DFT results

formula, symmetry, case, method, remark, result
alpha-Al2O3, -, "pair made of a missing oxygen atom and a substitutional gallium impurity at the aluminum site (v(O)–Ga(Al)), charge +1, spin 1/2, about C1 symmetry, nucleus: O with 3 Al at 1.85 to 1.98 Å and 1 Ga at 2.03 Å, 2.03 Å from the atom with the most spin", hybrid DFT (HSE06), this charge is never the stable one, "a_iso(¹⁷O) -23.2 MHz; axial component of the ¹⁷O hyperfine tensor, (A∥ − A_iso)/2 -7.54 MHz; ¹⁷O CQ 1.99 MHz; EFG asymmetry parameter η 0.57; spin density integrated over the atom's Voronoi cell 0.048 electrons; Ns↑ − Ns↓ in the atom's PAW sphere 0.003 electrons"
monoclinic HfO2, -, "pair made of a substitutional barium impurity at the hafnium site and a substitutional barium impurity at the hafnium site (Ba(Hf)–Ba(Hf)), charge -1, spin 1/2, about C1 symmetry, nucleus: O with 1 O at 2.01 Å, 2 Hf at 2.01 to 2.32 Å and 2 Ba at 2.45 to 2.57 Å, part of the defect and with the most spin", hybrid DFT (HSE06), this charge is never the stable one, "a_iso(¹⁷O) -69.3 MHz; axial component of the ¹⁷O hyperfine tensor, (A∥ − A_iso)/2 -87.7 MHz; ¹⁷O CQ -8.25 MHz; EFG asymmetry parameter η 0.23; spin density integrated over the atom's Voronoi cell 0.535 electrons; Ns↑ − Ns↓ in the atom's PAW sphere 0.012 electrons"
monoclinic O2Zr, -, "pair made of a substitutional yttrium impurity at the zirconium site and a substitutional niobium impurity at the zirconium site (Y(Zr)–Nb(Zr)), charge -1, spin 1/2, about C1 symmetry, nucleus: O with 3 Zr at 2.16 to 2.27 Å and 1 Nb at 2.17 Å, 2.17 Å from the atom with the most spin", PBEsol on HSE06 geometries, -, "a_iso(¹⁷O) 1.80 MHz; axial component of the ¹⁷O hyperfine tensor, (A∥ − A_iso)/2 -2.90 MHz; ¹⁷O CQ -0.95 MHz; spin density integrated over the atom's Voronoi cell 0.028 electrons"
ordered Hf0.5Zr0.5O2, "Pc, #7", "pair made of a substitutional yttrium impurity at the zirconium site and a substitutional nitrogen impurity at the oxygen site (Y(Zr)–N(O)), polar orthorhombic phase, Hf and Zr in alternate (001) planes, charge +3, spin 1/2, on the O site with 1 Hf and 2 Zr at a mean 2.11 Å, about C1 symmetry, nucleus: O with 2 Hf at 2.13 to 2.23 Å and 2 Zr at 2.15 to 2.36 Å, 2.54 Å from the atom with the most spin", r2SCAN on HSE06 geometries, in a test radical the isotropic part was over 25% off the all-electron value, "a_iso(¹⁷O) -6.23 MHz; axial component of the ¹⁷O hyperfine tensor, (A∥ − A_iso)/2 -3.47 MHz"
β-Ga2O3, C2/m, "As on Ga's site, charge +1, spin 1/2, on the Ga site with 4 O at a mean 1.84 Å, about Cs symmetry, nucleus: O with 1 As at 1.80 Å and 2 Ga at 1.96 Å, 1.8 Å from the atom with the most spin", hybrid DFT (HSE06), this charge is never the stable one, "a_iso(¹⁷O) -159 MHz; axial component of the ¹⁷O hyperfine tensor, (A∥ − A_iso)/2 -32.9 MHz; spin density integrated over the atom's Voronoi cell 0.190 electrons; Ns↑ − Ns↓ in the atom's PAW sphere 0.018 electrons; Np↑ − Np↓ in the atom's PAW sphere 0.158 electrons"